r2SCAN run on a-InGaZnO (In:Ga:Zn = 1:1:2), 18 Ga atoms, defect-free quenched configuration #8 (remark: such values missed their lab check; a learned potential made the glass) finished: site-averaged absolute value of C_Q for ⁷¹Ga (all Ga sites) = 13.8 MHz, mean absolute ⁷¹Ga quadrupolar coupling constant C_Q over the 16 sites coordinated by 4 O atoms = 14.1 MHz
r2SCAN run on amorphous Ga-Zn-O with Ga:Zn = 5:1, 60 Ga atoms, defect-free quenched configuration #6 (remark: such values missed their lab check; a learned potential made the glass) finished: site-averaged absolute value of C_Q for ⁷¹Ga (all Ga sites) = 15.5 MHz, mean absolute ⁷¹Ga quadrupolar coupling constant C_Q over the 43 sites coordinated by 4 O atoms = 16.4 MHz, mean absolute ⁷¹Ga quadrupolar coupling constant C_Q over the 14 sites coordinated by 5 O atoms = 12.0 MHz, mean absolute ⁷¹Ga quadrupolar coupling constant C_Q over the 3 sites coordinated by 6 O atoms = 19.4 MHz
HSE06 on r2SCAN geometries run on a-InGaZnO (In:Ga:Zn = 2:1:2), 14 Ga atoms, defect-free quenched configuration #6 (remark: such values missed their lab check; a learned potential made the glass) finished: site-averaged absolute value of C_Q for ⁷¹Ga (all Ga sites) = 19.1 MHz, mean absolute ⁷¹Ga quadrupolar coupling constant C_Q over the 9 sites coordinated by 4 O atoms = 17.2 MHz, mean absolute ⁷¹Ga quadrupolar coupling constant C_Q over the 5 sites coordinated by 5 O atoms = 22.7 MHz
r2SCAN run on amorphous In-Ga oxide (In:Ga = 1:1), 36 Ga atoms, defect-free, quenched sample 7 (remark: such values missed their lab check; a learned potential made the glass) finished: site-averaged absolute value of C_Q for ⁷¹Ga (all Ga sites) = 17.1 MHz, mean absolute ⁷¹Ga quadrupolar coupling constant C_Q over the 25 sites coordinated by 4 O atoms = 16.6 MHz, mean absolute ⁷¹Ga quadrupolar coupling constant C_Q over the 11 sites coordinated by 5 O atoms = 18.2 MHz
HSE06 on r2SCAN geometries run on amorphous Ga-Zn-O with Ga:Zn = 1:1, 36 Ga atoms, defect-free quenched configuration #3 (remark: such values missed their lab check; a learned potential made the glass) finished: site-averaged absolute value of C_Q for ⁷¹Ga (all Ga sites) = 17.2 MHz, mean absolute ⁷¹Ga quadrupolar coupling constant C_Q over the 28 sites coordinated by 4 O atoms = 16.3 MHz, mean absolute ⁷¹Ga quadrupolar coupling constant C_Q over the 8 sites coordinated by 5 O atoms = 20.3 MHz